ordered AlP0.5Sb0.375As0.125 (R3m, #160) by PBE (remark: doubtful: it includes the strain energy of another functional's geometry) -> mixing energy relative to Al2PAs and Al2PSb in the R3m structure 8.342 meV atom⁻¹